Computed values

alpha-Al<sub>2</sub>O<sub>3</sub> (No. 167), Mg<sub>Al</sub>-Zn<sub>Al</sub> pair by DFT-HSE06 → donor level (+1/0) above E<sub>v</sub> 0.40 eV, donor level (+1/0) below E<sub>c</sub> 7.71 eV, acceptor level (0/-1) above E<sub>v</sub> 0.93 eV, acceptor level (0/-1) below E<sub>c</sub> 7.18 eV, double acceptor level (-1/-2) above E<sub>v</sub> 1.65 eV, double acceptor level (-1/-2) below E<sub>c</sub> 6.46 eV
AgYBaSe<sub>3</sub> (No. 63), H<sub>i</sub> defect, defect formation energy minimized over growth conditions by r2SCAN+rVV10 with HSE06 band edges → formation energy at the VBM for charge state +1 0.83 eV, formation energy at the VBM for charge state -1 3.26 eV
Chevrel phase Mo<sub>6</sub>HoSe<sub>8</sub>, (10-11) facet, top layer a half-occupied layer of Ho, then Se by DFT-r2SCAN → direction-averaged surface stress (tensile positive) -1.6 N/m
PdSO4 (C2/c), interstitial Li, in the growth that favours it most by r2SCAN with HSE06 band edges (remark: further charges may be stable) → formation energy at the VBM for charge state +1 -0.36 eV, formation energy at the VBM for charge state 0 1.54 eV
sinoite (Si<sub>2</sub>N<sub>2</sub>O), N<sub>O</sub>-H<sub>i</sub> pair by DFT-HSE06 (remark: shallow levels aren't counted) → highest stable charge state 1 e, lowest stable charge state -2 e
SnSi<sub>2</sub>O<sub>6</sub> (No. 15), (11-1) facet, top layer O, then Si by DFT-r2SCAN → height of occupied surface states above the valence-band maximum (VBM) 0.70 eV, direction-averaged surface stress (tensile positive) -0.9 N/m
CdSr<sub>2</sub>As<sub>2</sub> (No. 36), (130) facet, top layer Sr, then Cd, from the bulk band edges by DFT-HSE06 → electron affinity (EA) 2.08 eV
Cs3MgH5 (I4/mcm), (110) surface, ending in Cs2H2 over Cs, from the bulk band edges by DFT-r2SCAN → valence band maximum below the vacuum level 3.60 eV
CoLa<sub>2</sub>Si<sub>3</sub> (No. 191), (10-10) facet, top layer a half-occupied layer of La, then 2 Si by DFT-r2SCAN → workfunction 2.68 eV
MgO, Al<sub>Mg</sub>-B<sub>Mg</sub> pair by DFT-r2SCAN (remark: Al_Mg–B_Mg(-1) has rearranged away from the named sites; Al_Mg–B_Mg(-3) can rearrange into a lower defect; Al_Mg–B_Mg(-3) has rearranged away from the named sites; the host may rearrange around Al_Mg–B_Mg(-3); some electrons of Al_Mg–B_Mg(-3) may be the host's own; Al_Mg–B_Mg can rearrange into a lower defect) → transition level (-1/-3) above E<sub>v</sub> 5.60 eV
GaS (No. 194) by r2SCAN+rVV10 → monolayer electron affinity χ 3.70 eV, out-of-plane distance between a layer's outermost nuclei 4.58 Å, layer strain upon isolation from the bulk 0.0 %, bulk layer spacing d 7.75 Å, closest interlayer contact distance 3.79 Å
InSbS3 (Pnma), In on Sb's site by r2SCAN+rVV10 with HSE06 band edges → no-phonon line energy for hole trapping by the defect in charge state -1 1.71 eV, lattice relaxation energy for hole capture by the -1 charge state 0.59 eV, mean phonon energy ħω for hole capture at q = -1 21 meV, lower-bound estimate of the Huang–Rhys parameter S for hole trapping in charge state -1 28.6, classical activation barrier to radiationless hole capture at a centre of charge -1 0.53 eV, PL peak position for radiative hole capture by the -1 charge state 1.12 eV
Sn<sub>2</sub>GaNb<sub>5</sub> (No. 140), dilute Mn impurity by DFT-r2SCAN (remark: it replaces Nb; with a chemical potential of -0.39 eV for the replaced atom) → enthalpy of solution from the pure element 0.14 eV
GaNdBaO<sub>4</sub> (No. 19), F<sub>O</sub> defect, 4a position with (x, y, z) = (0.24, 0.45, 0.3) by DFT-HSE06 (remark: further charges may be stable; 4f levels left out) → transition level (+1/-1) above E<sub>v</sub> 4.31 eV, transition level (+1/-1) below E<sub>c</sub> 1.17 eV
NiCu<sub>4</sub>Si<sub>2</sub>S<sub>7</sub> (No. 1), (-111) facet, top layer Si, then S, from the bulk band edges by DFT-r2SCAN → valence band maximum below the vacuum level 4.59 eV
ternary skutterudite Rh<sub>2</sub>Ge<sub>3</sub>Se<sub>3</sub> (No. 148), (11-20) facet, top layer Se, then Ge<sub>2</sub>Se<sub>2</sub>, from the bulk band edges by DFT-HSE06 → electron affinity (EA) 3.92 eV
Rb2U2O7 (P21/c), (100) surface, ending in Rb over O, from the bulk band edges by DFT-r2SCAN → electron affinity (EA) 1.08 eV
InMgCuTe<sub>3</sub> (No. 8), Mg<sub>In</sub> defect, defect formation energy minimized over growth conditions by r2SCAN+rVV10 with HSE06 band edges → midgap formation energy 0.06 eV
SrAlO(BO3) (Pccn), (110) surface, ending in O over O and Al, from the bulk band edges by DFT-HSE06 → electron affinity (EA) 2.22 eV
As<sub>2</sub>Te<sub>2</sub>S (No. 166), V<sub>As</sub><sup>0</sup> defect, in the arsenic-rich limit by r2SCAN+rVV10 → formation energy 1.51 eV
ordered zincblende In<sub>0.5</sub>Ga<sub>0.5</sub>As, migration of the Al interstitial, triply positive by CCSD(T) embedded in RPA+ (remark: The program warned of gap_may_close; The region's orbitals weren't clearly set apart from the rest in both structures, so the two regions may not be alike) → E<sub>m</sub> in the (0 0 1) plane 1.12 eV
C12H12Br2CdN2O2 (P-1), self-trapped electron by r2SCAN+rVV10 (remark: the carrier may be free) → trapping energy E<sub>trap</sub> 0.19 eV, trap level below the conduction band edge 0.58 eV, lattice distortion energy 0.39 eV
NbTe<sub>2</sub> (No. 42) by r2SCAN+rVV10 → computed 1L band gap 0.09 eV, computed minimum spin-conserving direct band gap of the monolayer 0.69 eV, computed monolayer bandgap with SOC 0.00 eV
Zn<sub>4</sub>KP<sub>3</sub> (No. 166), Ni<sub>Zn</sub> defect, Wyckoff position 6c at (0, 0, 0.2), growth conditions giving the defect its lowest formation energy by r2SCAN with HSE06 band edges → midgap formation energy 0.71 eV
W2SeS3 (P-6m2), (0001) surface, ending in S over W, S, S, W, S and S, from the bulk band edges by r2SCAN+rVV10 → valence band maximum below the vacuum level 5.25 eV
SnSiO<sub>3</sub> (No. 13), (010) facet, top layer Sn<sub>2</sub>O<sub>2</sub> (out of Sn<sub>2</sub>O<sub>6</sub>), then 4 O (out of Sn<sub>2</sub>O<sub>6</sub>) and 2 Si, from the bulk band edges by DFT-HSE06 → electron affinity (EA) 2.75 eV
delafossite RhAgO<sub>2</sub>, O<sub>i</sub> defect by r2SCAN with HSE06 band edges → unpaired-electron count n<sub>unp</sub> at a net charge of 0 0.00, unpaired-electron count n<sub>unp</sub> at a net charge of -1 1
K2SnSe3 (P-1), (110) surface, ending in K over Se by r2SCAN+rVV10 → direction-averaged surface stress (tensile positive) 0.1 N/m
rhombohedral SbI<sub>3</sub>, Al<sub>Sb</sub> defect by r2SCAN+rVV10 with HSE06 band edges (remark: further charges may be stable) → FWHM at 300 K of the luminescence from hole capture by a centre of charge -1 0.40 eV
monoclinic HfO2 (P21/c), interstitial H next to interstitial N by DFT-r2SCAN (remark: H_i–N_i can rearrange into a lower defect; N_i can rearrange into a lower defect) → pairing energy ((H<sub>i</sub>-N<sub>i</sub>)<sup>+4</sup> from H<sub>i</sub><sup>+1</sup> + N<sub>i</sub><sup>+3</sup>, isolated defects minus complex) -0.34 eV, pairing energy ((H<sub>i</sub>-N<sub>i</sub>)<sup>+3</sup> from H<sub>i</sub><sup>+1</sup> + N<sub>i</sub><sup>+2</sup>, isolated defects minus complex) -0.15 eV, pairing energy ((H<sub>i</sub>-N<sub>i</sub>)<sup>+2</sup> from H<sub>i</sub><sup>+1</sup> + N<sub>i</sub><sup>+1</sup>, isolated defects minus complex) 0.02 eV, pairing energy ((H<sub>i</sub>-N<sub>i</sub>)<sup>0</sup> from H<sub>i</sub><sup>+1</sup> + N<sub>i</sub><sup>-1</sup>, isolated defects minus complex) 1.00 eV
ordered Mg<sub>0.25</sub>Hg<sub>0.75</sub>Se (No. 215), Li<sub>Hg</sub> defect, defect formation energy minimized over growth conditions by r2SCAN+rVV10 with HSE06 band edges → midgap formation energy 0.45 eV
NbSeCl3 (P2/c), S on Cl's site, site 4g at 0.25 0.05 0.8 by r2SCAN+rVV10 with HSE06 band edges → unpaired-electron count n<sub>unp</sub> at a net charge of 0 1, unpaired-electron count n<sub>unp</sub> at a net charge of -1 0.00